First-principles data

Formula  Symmetry  Method  Volume [Å³ per atom]
Fe2OF4  Amm2  r2SCAN+U  13.4
YFeScCrN4  Cmmm  r2SCAN meta-GGA  10.8
Zn3WO6  Pbca  r2SCAN meta-GGA  11.3
niobium dioxyfluoride  Im-3  r2SCAN meta-GGA  19.6
NiIn2O5  C2/c  r2SCAN+U  11.0
Al2WO6  P4_2/mnm  r2SCAN meta-GGA  9.6
Bi2MnSnS6  C2/m  r2SCAN meta-GGA  23.9
In2Ga3N5  P42/mmc  r2SCAN meta-GGA  13.2
Na8CaIn6TiS16  P2/m  HSE06 hybrid DFT  21.0
ScAlTiO5  Cc  r2SCAN meta-GGA  10.3
Li4CrNbW2O12  P1  r2SCAN+U  10.1
Cu5FeSc2Ga3AlO13  P3m1  r2SCAN+U  11.4
Cr3TeSe2  P6_3/mmc  r2SCAN+rVV10  20.3
NiAlTaO6  P6322  r2SCAN+U  9.5
Al3O4  C2/m  r2SCAN meta-GGA  9.9
HfMnP  Pnma  revTPSS  13.9